{"formula": "cubic B4AsP3", "sg": "P-43m, #215", "xc": "HSE06", "remark": "doubtful: it includes the strain energy of another functional's geometry", "ΔE_mix vs. F-43m BP and F-43m BAs [meV/atom]": 12.32}
{"formula": "tetragonal B2AsP", "sg": "P-4m2, #115", "xc": "PET-OMat-S (machine-learned potential)", "ΔE_mix vs. F-43m BP and F-43m BAs [meV/atom]": 18.03}